Calculated properties

1. schneiderhöhnite (Fe4As5O13): r²SCAN (remark: not the ground state) maximum local spin moment 4.019 Bohr magnetons
2. Sr2MnO3 (C2/c): PBEsol (remark: not the ground state) maximum local spin moment 4.099 Bohr magnetons
3. Cs2NaVClF5 (#107), magnetic moments reversed on every other (001) plane: r²SCAN maximum local spin moment 1.852 Bohr magnetons
4. Chevrel-phase NpMo6Se8 (#148), under biaxial strain of +1.5% in the (0001) plane: HSE06 maximum local spin moment 3.320 Bohr magnetons